According to r2SCAN on HSE06 geometries, Mg on Hf's site next to W on Hf's site in monoclinic HfO2 (space group P21/c) (charge -1, spin 1/2, about C1 symmetry, nucleus: O with 1 W at 1.86 Å, 1 Hf at 2.09 Å and 1 Mg at 2.30 Å, 1.86 Å from the atom with the most spin) (remark: in a test radical the isotropic part was over 25% off the all-electron value) has an isotropic part of the ¹⁷O hyperfine tensor of -1.22 MHz and a ¹⁷O dipolar hyperfine coupling T (A∥ = a_iso + 2T) of -5.66 MHz.